Computed values

PBE predicts that Na5LiF6 (C2/m) (-1.5% uniaxial strain along [100]) has an electron effective mass of 0.59 m_0.